Calculations on K3NbO2SeS (Cmm2) with LAK (remark: doubtful: it includes the strain energy of another functional's geometry) yield a ΔHf of -1.99 eV/atom.

Calculations on LiNbO2 (P6_3/mmc) (+3% uniaxial strain along [1-100], other dimensions held) with B3PW91 yield a computed minimum vertical band gap of 2.577 eV.

Calculations on Ba2CdAs2 (Ibam) (+4.5% shear strain between [001] and [010]) with GGA-PBEsol yield an elastic strain energy of 2.777 meV/atom and a shear stress component of 0.623 GPa.

Calculations on KScSSe (R3m) with SevenNet-l3i5 (machine-learned potential) yield a C44 of 26.41 GPa, a Poisson's ratio (Voigt–Reuss–Hill average) of 0.261, a longitudinal acoustic velocity (polycrystalline average) of 4.973 km/s, a polycrystalline transverse sound velocity of 2.830 km/s and a θD^el of 321.6 K.

With GW (G0W0 from PBEsol), we obtain for Cd3Zn2Se3Te2 (Cm) (-1.5% uniaxial strain along [100]) a computed VBM–CBM gap of 1.18 eV.

Calculations on GaAlPAs (Pmm2) (-3% biaxial strain in the (001) plane, other dimensions held) with GGA-PBEsol yield a static dielectric constant κ of 11.8.

Calculations on Zr4NiSi4 (C2/m) with PET-OMat-S (machine-learned potential) yield a lowest zone-center optical phonon frequency (negative if imaginary) of 127.9 cm^-1.

Calculations on MgAg2TeSe4 (Imma) (+0.5% biaxial strain in the (010) plane) with GGA-PBEsol yield a computed VBM–CBM gap of 0.00 eV.